Calculated properties

At the r2SCAN meta-GGA level, HfMoSn2S8 [C2/m, #12] shows an enthalpy of formation of -0.78 eV atom⁻¹.
According to DFT (PBEsol), iron monosulfide (FeS) [P-6m2, #187] (at a pressure of 6 GPa) (remark: not the ground state) has a net magnetization of 0.97 μB/atom.
According to DFT-LDA, O1-nickel(IV) oxide [P-3m1, #164] (+0.8% [1-100] uniaxial strain) (remark: doubtful: it relaxed to a cell whose proportions differ from the given one's by over 8%) has a m_h* (harmonic average over directions) of 3.251 mₑ, a strain energy E_s of 0.614 meV/atom and a stress along the uniaxial loading direction (positive for tension) of 2.740 GPa.
At the mBJ level, Pb2ScBiO6 [R-3, #148] (+1.5% [0001] uniaxial strain) shows a m_h* (harmonic average over directions) of 1.421 mₑ.